Sc2As [P4/nmm] by MS-B86bl => optical reflectivity at a wavelength of 589 nm 38.66 %, index of refraction at 589 nm 2.912, extinction coefficient at 589 nm 1.920, index of refraction at 193 nm 1.529, extinction coefficient at 193 nm 2.127
YCu4Al2 [I4/mmm] by r2SCAN => optical reflectivity at a wavelength of 589 nm 51.72 %, index of refraction at 589 nm 2.841, extinction coefficient at 589 nm 2.964, index of refraction at 193 nm 1.141, extinction coefficient at 193 nm 1.962
Ni3Pd2GeSi3 [Amm2] by PBEsol => optical reflectivity at a wavelength of 589 nm 59.41 %, index of refraction at 589 nm 2.810, extinction coefficient at 589 nm 3.630, index of refraction at 193 nm 1.654, extinction coefficient at 193 nm 2.292
rutile VO2 [P42/mnm] by r2SCAN => optical reflectivity at a wavelength of 589 nm 9.498 %, index of refraction at 589 nm 1.832, extinction coefficient at 589 nm 0.277, index of refraction at 193 nm 2.249, extinction coefficient at 193 nm 1.117; vs experiment: VO2 (P42/mnm): refractive index 2.16 (film, at 1540 nm, metallic state, above the transition near 61 C, spectroscopic ellipsometry)
Ta2NbMoB4 [Amm2] by r2SCAN => optical reflectivity at a wavelength of 589 nm 54.79 %, index of refraction at 589 nm 3.109, index of refraction at 193 nm 2.195
SnGe2Si3C2 [Pm] by r2SCAN => optical reflectivity at a wavelength of 589 nm 39.12 %, index of refraction at 589 nm 3.841, extinction coefficient at 589 nm 1.343, index of refraction at 193 nm 1.380, extinction coefficient at 193 nm 2.709
hafnium zirconate [Pmn21] by HSE06+BSE => optical reflectivity at a wavelength of 589 nm 17.49 %, index of refraction at 589 nm 2.438
Ca2LaRuO6 [R-3], Ir substituting for Ru, 1 in 4 by PBEsol (remark: doubtful: the moment doesn't fit the electron count, so bands are partly filled on this k-mesh) => optical reflectivity at a wavelength of 589 nm 26.80 %, index of refraction at 589 nm 2.941, extinction coefficient at 589 nm 0.734, index of refraction at 193 nm 2.302, extinction coefficient at 193 nm 1.298